Mo3C2 (Cmcm), on the lattice of Fe3C2 | r2SCAN | bulk modulus: 901 GPa
FePt2Co (Pmmm) | PBEsol | bulk modulus: 239 GPa
ScInGaAlS6 (R3) | PBEsol | bulk modulus: 69 GPa
SrV2MoO8 (C2/m) | PBEsol (remark: doubtful: it relaxed to a cell whose proportions differ from the given one's by over 8%) | bulk modulus: 73 GPa